TiVO4 [Pc] / MACE-MPA-0 (machine-learned potential) / lowest optical phonon at the zone centre (negative if imaginary) 74.01 cm⁻¹
LaScAl2O6 [Imm2], (100) facet, 5.3 Å thick layer / GGA-PBE (remark: doubtful: the cells may differ in a second way, such as a distortion that only some of them made, so their differences needn't come from the stated change) / surface energy 1.0 J/m2